Simulation summary

Q: What does PBE give for the (1 0 0) surface of NbAs₂ [C2/m] (16.3 Å film)?
A: The workfunction is 4.6 eV.

Q: What does PBEsol give for AlB₂P₂As [P3m1]?
A: The a-axis lattice constant is 3.344 Å, the length of lattice vector c is 8.982 Å, the crystal density is 3.540 g/cc, the average nearest-neighbor distance is 2.070 Å and the minimum distance between any two atoms is 1.968 Å.